DFT results

Compound & Space group & Case & Functional & Remark & Result \\
\hline
wurtzite GaN & P63mc & Ga on N's site, charge 0, spin 1, about C3v symmetry, nucleus: Ga with 4 Ga at 2.22 to 2.31 Å, part of the defect and with the most spin & PBEsol on HSE06 geometries & - & quadrupole coupling eQVzz/h of ⁶⁹Ga -79.2 MHz; net spin on the atom (in its Voronoi cell) 0.626 electrons \\
InGaZnO4 & P2/m & N on O's site next to Zn on Ga's site, Ga and Zn ordered in rows, charge +1, spin 1/2, on the O site with 2 Ga and 2 Zn at a mean 1.99 Å, about Cs symmetry, nucleus: Ga with 3 O at 1.84 Å and 1 N at 1.88 Å, 1.88 Å from the atom with the most spin & DFT-HSE06 & this charge is never the stable one & quadrupole coupling eQVzz/h of ⁶⁹Ga 16.1 MHz; field-gradient asymmetry η 0.13; net spin on the atom (in its Voronoi cell) 0.001 electrons; net s spin on the atom (in its PAW sphere) -0.004 electrons; net p spin on the atom (in its PAW sphere) -0.005 electrons; net d spin on the atom (in its PAW sphere) 0.005 electrons \\
β-gallia & C2/m, no. 12 & C_O–C_O complex, charge -1, spin 1/2, on the O site with 3 Ga at a mean 1.87 Å and the O site with 3 Ga at a mean 1.87 Å, about C2h symmetry, nucleus: Ga with 3 O at 1.85 to 1.87 Å and 1 C at 1.99 Å, 1.99 Å from the atom with the most spin, mean of 4 alike & PBEsol on HSE06 geometries & - & quadrupole coupling eQVzz/h of ⁶⁹Ga -20.2 MHz; net spin on the atom (in its Voronoi cell) 0.065 electrons \\